Computed values

h-BN (P63/mmc), carbon-oxygen pair (CN–ON), at the measured lattice, charge +1, spin 1/2, about Cs symmetry, nucleus: B with 1 N at 1.40 Å, 1 C at 1.49 Å and 1 O at 1.49 Å, 1.49 Å from the atom with the most spin by HSE (remark: in a test radical the isotropic part was over 25% off the all-electron value) => principal ¹¹B hyperfine coupling constant of smallest magnitude -15.8 MHz, ¹¹B principal hyperfine component A_2 (intermediate in magnitude) -20.8 MHz, ¹¹B principal hyperfine component A_zz (largest in magnitude) -27.3 MHz, core spin-polarisation contribution to the ¹¹B Fermi contact term -3.18 MHz
diamond (C), boron-boron pair (BC–BC), charge -1, spin 1/2, about D3d symmetry, nucleus: B with 3 C at 1.56 Å and 1 B at 1.77 Å, part of the defect and with the most spin, mean of 2 alike by HSE (remark: in a test radical the isotropic part was over 25% off the all-electron value) => principal ¹¹B hyperfine coupling constant of smallest magnitude 1.24 MHz, ¹¹B principal hyperfine component A_2 (intermediate in magnitude) 1.24 MHz, ¹¹B principal hyperfine component A_zz (largest in magnitude) 90.7 MHz, core spin-polarisation contribution to the ¹¹B Fermi contact term -37.0 MHz